dried non-crystalline SiO2 with strained, surface-exposed Si and free OH at an areal density of 1.4 nm⁻², Mg atom (in C5H5Mg; bonded to 5 C, and to O of the surface) of reacted MgCp2 (split into C5H5Mg (on O) and C5H5 (on Si)), coverage = 0.69/nm2 by r²SCAN+rVV10 (remark: one small patch, and a learned potential made the glass; the surface is metastable, as it has a lower form; other products may be lower) → shortest bond length Mg-C 2.28 Å, longest bond length Mg-C 2.32 Å, bond length Mg-O (to the surface) 1.83 Å, height above the adsorbate-free surface's top heavy atom 0.7 Å